Simulation summary

2H-molybdenum diselenide (P63/mmc, No. 194), Nb substituting for Mo (Nb_Mo) by r2SCAN+rVV10 -> Q_Bader(Nb), q = -1 1.48 e
defect-free O site near the all-amorphous interface of Al2O3 on In3GaZn2O8, 6.8 Å into the amorphous In3GaZn2O8 from interface 1, total charge +1, reaction: O-H → H on another O, sought towards the channel's middle by HSE (remark: one path at one site in one model; the products have a lower arrangement; not checked against measurements) -> reverse barrier 0.14 eV
bond cleavage in SiH3Cl* giving SiH2Cl* + H* on Si-terminated C54-TiSi2(111) after preadsorption of 10.3 Cl atoms nm⁻², 1.36 nm² of surface per periodic cell by optB88-vdW//rev-vdW-DF2 (remark: the same calculation in rev-vdW-DF2 missed its lab check on clean surfaces' barriers; the surface itself rearranges; the layer rearranges into a lower form than its reference; the layer has a lower arrangement that the search missed; counts from the reactant's rearranged layer; the top may be too high, as its layer is in a higher form than the reactant's; may include a further rebuilding of the surface) -> ETS − EIS, with the adsorbed reactant as initial state 1.45 eV
water interstitial (H2O or 2 OH) in a-InGaZnO4 (quench rate 270 K ps⁻¹), Fermi level at the conduction band minimum, against water vapour by r²SCAN (remark: a learned potential made the glass; not checked against measurements, and a related check on crystals missed; without dispersion) -> standard deviation over sites beside voids of the formation energy (charge 0, as two hydroxyls) 0.25 eV, standard deviation over sites beside voids of the formation energy (charge 0, as a whole molecule) 0.23 eV
tetragonal (P42/nmc) HfO2 with Sn on 3.12% of the cation sites and uncompensated vacancies on 3.12% of the O sites, stress-free, one quasi-random Hf31SnO62 cell by r2SCAN+rVV10 (remark: this method missed its lab check; the cell is held, and may deform if free; linear only in small fields; functionals disagree widely) -> one third of the trace of the static dielectric tensor at fixed strain 58.6, smallest eigenvalue of the static εr tensor at zero strain change 19.5, intermediate principal low-frequency dielectric constant at constant strain, ionic plus electronic 68.2, largest principal static dielectric constant at fixed strain 88.1
4H-SiC (P63mc) with Sb on 2.08% of the Si sites (1.0×10²¹ cm⁻³), periodic array of neutral dopants, site beside 4 C (hexagonal), at the undoped r2SCAN lattice, site symmetry 3m, no spin-orbit coupling by HSE06 on r2SCAN geometries (remark: not checked against measurements; another form is close in energy, and other methods may prefer it) -> EF − EC 0.336 eV
HfF4 (100), reaction Hf(CO)* + CO(g) → Hf(CO)2* at a top Hf atom (originally bonded to 6 F), simulation cell with a 1.52 nm² cross-section parallel to the surface by rev-vdW-DF2//r2SCAN+rVV10 (remark: not checked against measurements) -> ΔE of ligand uptake -0.24 eV
gas-phase dissociative ionization e⁻ + AlMe2Et → AlMeEt + CH3⁺ + 2 e⁻ by r2SCAN-D4//ωB97X-D3(BJ) (remark: not checked against measurements) -> thermodynamic threshold (T = 0 K) 13.39 eV
hydrogenated a-SiC containing 42 atom % H (Si40C44H60 supercell), reaction Si-H + H2O → Si-OH + H2 of one molecule with one Si-H bond, attack at a single representative 1.48 Å bond, on a four-coordinate Si with H at 1.48 Å and C at 1.92, 1.93 and 2.03 Å, departing H bound to 1 Si by r2SCAN on r2SCAN+rVV10 geometries (remark: barely checked against measurements; the glass is a bond-switching model; probably about 0.2 eV too low, to judge by coupled cluster on molecules) -> reaction barrier measured from the free molecule and the empty glass 2.07 eV, activation energy Ea from the lowest-energy pre-reaction state at the bond 2.07 eV
SiF2I(a) → SiFI(a) + F(a) on the Si-terminated (112) face of the tetragonal polymorph of WSi2 by harmonic transition-state theory on r2SCAN+rVV10//rev-vdW-DF2 (remark: the same calculation in rev-vdW-DF2 missed its lab check on barriers) -> log10 of the forward rate coefficient in s⁻¹ at 200 °C 8.1, log10 of the forward rate coefficient in s⁻¹ at 300 °C 8.8, log10 of the forward rate coefficient in s⁻¹ at 400 °C 9.3, log10 kb (s⁻¹ per site, unit coverages) at 300 °C 5.8
hydroxylated m-HfO2(-111) with terminal and bridging OH coverages of 2.3 and 2.3 nm⁻², Hf atom (in C6H18HfN3; bonded to 3 N, and to 2 O of the surface) of the adsorbed product of the step O-H* + HfCp(NMe2)3 → O-Hf(NMe2)3* + CpH, θ = 0.76 nm⁻² by r2SCAN on r2SCAN+rVV10 geometries (remark: the product may have lower forms) -> ground-state Bader charge of Hf 2.42 e, q_Bader(Hf) with the core hole (hole charge included) 2.46 e, extra electrons in the adsorbate's Bader volumes with the core hole relative to the ground state (overestimate of charge transfer) 0.37
an adlayer of (CH3)3CN on Si-terminated Mo3Si(110), 2.03 nm² cell by optB88-vdW//rev-vdW-DF2 (remark: not checked against measurements; the surface itself rearranges; a forced packing, past saturation; may be far too high, as forms that rebuild the surface were set aside) -> average formation energy per adsorbate at a coverage of 4.9 nm⁻², relative to gas-phase CH4, NH3 and H2 3.25 eV